bixbyite In2O3 (Ia-3), Al on In's site next to N on O's site, charge 0, spin 1/2, on the In site with 6 O at a mean 2.18 Å, about C1 symmetry, nucleus: In with 5 O at 2.14 to 2.29 Å and 1 N at 2.22 Å, 2.22 Å from the atom with the most spin; PBEsol on HSE06 geometries; ¹¹⁵In nuclear quadrupole coupling constant 101 MHz; integrated spin magnetization in the atom's Voronoi volume -0.004 electrons